Computed values

Ba2NiAsN (space group P4/mmm) by r2SCAN => nickel site moment 0.08 μ_B
GaVF6 (space group R-3) by r2SCAN+U => vanadium site moment 1.55 μ_B
Rb3La3PaS8 (space group R-3m) by r2SCAN+rVV10 => protactinium site moment 0.90 μ_B
Ni4Rh2Pt3 (space group C2/m) by r2SCAN => rhodium site moment 0.78 μ_B
Y2Fe3Rh (space group P63/mmc) by r2SCAN => yttrium site moment -0.42 μ_B, iron site moment 2.84 μ_B, rhodium site moment 0.57 μ_B
Co2AlSi (space group P4/mmm) by r2SCAN => cobalt site moment 0.75 μ_B, aluminum site moment -0.03 μ_B
CsNiScBr6 (space group P312) by r2SCAN+U+rVV10 => nickel site moment 1.65 μ_B, bromine site moment 0.04 μ_B
C24H36N2NiO8 (space group P1) by r2SCAN+rVV10 => nickel site moment 1.62 μ_B
RbKTcF6 (space group P-31c) by r2SCAN => technetium site moment 1.74 μ_B, fluorine site moment 0.07 μ_B
Sr4Fe3RuO12 (space group P4/mmm) by r2SCAN+U => ruthenium site moment -1.36 μ_B
NiIr5Ga4 (space group P4/mmm) by r2SCAN => nickel site moment 1.05 μ_B
Cs3UCl6 (space group P2_1/c) by r2SCAN+U => uranium site moment 2.72 μ_B
BiMnIn2Se6 (space group C2/c) by r2SCAN+rVV10 => manganese site moment 3.92 μ_B
SrMg30TiO32 (space group P4/mmm) by r2SCAN+U => titanium site moment 1.33 μ_B
Ti2NbMo2 (space group R-3m) by r2SCAN => titanium site moment 0.13 μ_B
HfZrMnFe (space group F-43m) by r2SCAN => hafnium site moment -0.50 μ_B, zirconium site moment -0.55 μ_B, manganese site moment 3.46 μ_B, iron site moment 2.31 μ_B